| Crystal | Space group | Method | Remark | Energy difference ΔE with respect to the P312 ordered configuration [meV atom⁻¹] |
|---|---|---|---|---|
| trigonal Ta4CN | P31m | GGA-PBE | doubtful: it includes the strain energy of another functional's geometry | -2.220 |